{"compound": "C1 Si1 Ti2", "space_group": "P63/mmc", "system": "element: Si", "method": "PBEsol, harmonic", "PBEsol rms displacement of Si along one axis at 298 K [angstrom]": 0.090}